Q: What does PBE give for CsHgBr3 (Pm-3m) (external pressure of 0.5 GPa)?
A: The lattice constant a is 5.641 Å, the density is 5.303 g/cm³, the mean distance to the nearest neighbour is 3.054 Å and the shortest distance from Hg to another atom is 2.820 Å.
In experiments on CsHgBr3 (perovskite, Pm-3m) at ambient pressure, a = 5.77 Å.

Task: estimate the PBEsol result for GeSi5N8 (Pm) (-1.2% biaxial strain parallel to (100)).
Answer: lattice constant a 7.708 Å, lattice constant b 2.903 Å, lattice constant c 7.608 Å, density 3.635 g/cm³, mean distance to the nearest neighbour 1.734 Å and shortest distance from Ge to its first shell of neighbours 1.788 Å

Q: What does PBE+D3(BJ) give for WMoSe2Te2 (P3m1)?
A: The lattice constant a is 3.381 Å, the lattice constant c is 13.18 Å, the density is 8.822 g/cm³, the mean distance to the nearest neighbour is 2.597 Å, the shortest distance from Mo to its first shell of neighbours is 2.536 Å and the longest distance from Mo to its first shell of neighbours is 2.705 Å.

Q: What does LDA give for Pd2Cu3 (P4/mmm)?
A: The lattice constant a is 2.939 Å, the lattice constant c is 14.24 Å, the density is 10.90 g/cm³ and the mean distance to the nearest neighbour is 2.508 Å.

Q: What does PBE give for V3CrO8 (Immm)?
A: The lattice constant a is 5.717 Å, the lattice constant b is 6.445 Å, the lattice constant c is 6.475 Å, the density is 4.633 g/cm³ and the mean distance to the nearest neighbour is 1.903 Å.

Q: What does PBE give for ZrSiC2 (Cm) (external pressure of 1.5 GPa)?
A: The lattice constant a is 27.12 Å, the lattice constant b is 3.239 Å, the lattice constant c is 5.544 Å, the density is 4.888 g/cm³, the mean distance to the nearest neighbour is 1.990 Å and the shortest distance from Si to its first shell of neighbours is 1.802 Å.

Task: estimate the PBEsol result for MgNiZn (Imma) (external pressure of 3 GPa).
Answer: lattice constant a 4.867 Å, lattice constant b 5.021 Å, lattice constant c 6.717 Å, density 6.004 g/cm³, mean distance to the nearest neighbour 2.537 Å and shortest distance from Ni to its first shell of neighbours 2.424 Å

Task: estimate the PBEsol result for FeCo2 (R3m).
Answer: lattice constant a 4.559 Å, lattice constant c 11.03 Å, density 8.721 g/cm³, mean distance to the nearest neighbour 2.387 Å, shortest distance from Fe to its first shell of neighbours 2.258 Å and longest distance from Fe to its first shell of neighbours 2.788 Å